tetragonal Y2CuGa (P4/mmm, tetragonal) / HSE06 / near-Fermi-level density of states (DOS, window half-width ≈ 0.4 eV) 0.510 states/eV per atom
monoclinic AgPdZnSi2 (C2, monoclinic) / optB88-vdW / near-Fermi-level density of states (DOS, window half-width ≈ 0.4 eV) 0.274 states/eV per atom
trigonal Pt5SSe4Te5 (P3m1, trigonal) / r2SCAN+rVV10 / near-Fermi-level density of states (DOS, window half-width ≈ 0.4 eV) 0.350 states/eV per atom
Sc3AsSe (P21/m) / HSE06 / near-Fermi-level density of states (DOS, window half-width ≈ 0.4 eV) 0.461 states/eV per atom
orthorhombic Ti5Cu (Cmmm, orthorhombic) / r2SCAN+rVV10 / near-Fermi-level density of states (DOS, window half-width ≈ 0.4 eV) 1.353 states/eV per atom
Na2TcI6 (R-3) / r2SCAN / near-Fermi-level density of states (DOS, window half-width ≈ 0.4 eV) 0.834 states/eV per atom
tetragonal PrRu2P2 (I4/mmm, tetragonal) / N12 / near-Fermi-level density of states (DOS, window half-width ≈ 0.4 eV) 0.950 states/eV per atom / spin polarisation of the electronic states near the Fermi level 53.52 % / maximum local spin moment 2.046 μB
trigonal W3MoCrN5 (P3m1, trigonal) / r2SCAN+SOC / near-Fermi-level density of states (DOS, window half-width ≈ 0.4 eV) 0.639 states/eV per atom
trigonal Nb4Pt4S15Br (P3m1, trigonal) / MS-PBEl / near-Fermi-level density of states (DOS, window half-width ≈ 0.4 eV) 0.311 states/eV per atom
tetragonal SrAuZn3 (I4mm, tetragonal), neutral strontium-site vacancy, 25-atom supercell / HSE06 / near-Fermi-level density of states (DOS, window half-width ≈ 0.4 eV) 0.407 states/eV per atom
orthorhombic Ag2TeSe4 (Pbam, orthorhombic), niobium substitutional on tellurium, 1 out of 4 / HSE06 / near-Fermi-level density of states (DOS, window half-width ≈ 0.4 eV) 0.403 states/eV per atom
tetragonal BaV2P2 (I4/mmm, tetragonal), molybdenum substitutional on vanadium, 1 out of 10 / r2SCAN / near-Fermi-level density of states (DOS, window half-width ≈ 0.4 eV) 0.608 states/eV per atom
RbTi5Se8 (C2/m), neutral Ti vacancy (site 3 of 3), 28-atom cell / HSE06 / near-Fermi-level density of states (DOS, window half-width ≈ 0.4 eV) 0.339 states/eV per atom
tetragonal Co5NiSe8 (I-4m2, tetragonal) / BLYP / near-Fermi-level density of states (DOS, window half-width ≈ 0.4 eV) 0.652 states/eV per atom
trigonal Sc4Ni6SiGe (P-3m1, trigonal) / PBEsol / near-Fermi-level density of states (DOS, window half-width ≈ 0.4 eV) 0.617 states/eV per atom / alloy formation enthalpy from the P63/mmc parent compounds Sc2Ni3Si and Sc2Ni3Ge -1.141 meV/atom
tetragonal Mg2Rh2Al (P4/mbm, tetragonal) / PBEsol / near-Fermi-level density of states (DOS, window half-width ≈ 0.4 eV) 0.269 states/eV per atom
hexagonal yttrium disilicide (P6/mmm, hexagonal), lithium substitutional on silicon, 1 out of 16 / optB88-vdW / near-Fermi-level density of states (DOS, window half-width ≈ 0.4 eV) 0.459 states/eV per atom
WMoSiGe3 (Amm2) / PBEsol / near-Fermi-level density of states (DOS, window half-width ≈ 0.4 eV) 0.225 states/eV per atom
3R-niobium(IV) selenide (R3m, rhombohedral) / rVV10 / near-Fermi-level density of states (DOS, window half-width ≈ 0.4 eV) 0.758 states/eV per atom
orthorhombic ScIr2As2 (Fmmm, orthorhombic) / PBEsol / near-Fermi-level density of states (DOS, window half-width ≈ 0.4 eV) 0.569 states/eV per atom
trigonal Ta2Nb3C2N3 (P3m1, trigonal), neutral niobium-site vacancy (site 2 of 3), 40-atom supercell / r2SCAN+SOC / near-Fermi-level density of states (DOS, window half-width ≈ 0.4 eV) 0.386 states/eV per atom
SiTe (R-3m), Ni substituting for Si, 1 in 14 / rVV10 / near-Fermi-level density of states (DOS, window half-width ≈ 0.4 eV) 0.320 states/eV per atom
orthorhombic LaFeAl4 (Pmma, orthorhombic), cadmium substitutional on aluminum (next to 6 Al, 2 Fe and 4 La), 1 out of 16 / PBEsol / near-Fermi-level density of states (DOS, window half-width ≈ 0.4 eV) 0.643 states/eV per atom
cubic Ta3Ir (Pm-3n, cubic) / mBEEF / near-Fermi-level density of states (DOS, window half-width ≈ 0.4 eV) 0.529 states/eV per atom